rev-vdW-DF2 predicts that the band of the symmetric Si-C stretch of CH3 bonded to Si (mixed with the symmetric Si-O stretch of O bonded to two Si; one mode per cell) at the reacting site before the step O-SiMe3* + Sn(NMe2)4 → O-Sn(NMe2)3* + SiMe3(NMe2) (earlier: SiMe3(NMe2) binds at O-H and loses NMe2 as HNMe2) on α-cristobalite SiO2(101) slab bearing 4.9 single silanols (≡Si-OH) per square nanometer of surface (1.6 nm² supercell) (remark: not checked against measurements; less sure, as it couples to atoms that were held) has a surface-normal component of the infrared intensity per cell of 4.8 km/mol.